Computed values

We ran DFT-PBEsol on LaAu4Zn in F-43m (on the lattice of LaPt4Zn) and found that its DOS within ~0.2 eV of EF is 0.466 states/eV per atom, its Drude plasma energy ħω_p averaged over directions is 3.045 eV and its orientationally averaged ρλ figure of merit is 20.72 10⁻¹⁶ Ω m². When Fe2AlSi in P4/mmm (-2.4% biaxial strain in the (100) plane) is calculated with DFT-r2SCAN, the DOS within ~0.2 eV of EF is 0.771 states/eV per atom, the average vF is 2.971 10⁵ m/s, the energy relative to the unstrained structure is 16.89 meV atom⁻¹ and the average in-plane stress (tensile positive) is -10.85 GPa. When MgAg2Sn in P4/mmm is calculated with LAK, the DOS within ~0.2 eV of EF is 0.308 states/eV per atom. We ran DFT-r2SCAN on Cd2SeTe in P3m1 (remark: without LO-TO splitting) and found that its highest phonon wavenumber at q = 0 (without LO–TO splitting) is 173 cm^-1. We ran N12 on TiNbMoZn in P4mm (-2% uniaxial strain along [001]) and found that its atomic volume is 15.7 Å³/atom. We ran BEEF-vdW on SrMg2As2 in I4/mmm and found that its hole conductivity effective mass (directional harmonic mean) is 0.449 m_e, its C11 is 100.6 GPa, its C12 is 9.74 GPa, its C13 is 17.37 GPa and its C33 is 75.84 GPa. When MnCoZn4 in P4/mmm is calculated with DFT-r2SCAN (remark: doubtful: the cell isn't fully relaxed), the atomic volume is 13.4 Å³/atom. We ran DFT-r2SCAN on Sc2Sr2O5 in C2/m (on the lattice of Ba2Sc2O5) (remark: without LO-TO splitting) and found that its highest phonon wavenumber at q = 0 (without LO–TO splitting) is 588 cm^-1.